[DFT-HSE06] orthorhombic Ir2Co5NiGe4 (Fmm2) (remark: doubtful: the cell isn't fully relaxed): formation energy = -0.19 eV/atom